B2GP-PLYP-D3(BJ)//ωB97X-D3(BJ) gives the electron-induced ion-pair dissociation of gaseous CHF₂OCH₃ into CH₃⁺ and CHF₂O⁻ (parent molecule: difluoromethyl methyl ether) (remark: not checked against measurements) a thermochemical threshold energy at 0 K of 9.87 eV.
PBE0-D3(BJ)//ωB97X-D3(BJ) gives the gas-phase dissociative ionization e⁻ + ZrF2(NMe2)2 → ZrF(NMe2)2 + F⁺ + 2 e⁻ (remark: not checked against measurements) a thermochemical threshold energy at 0 K of 23.97 eV.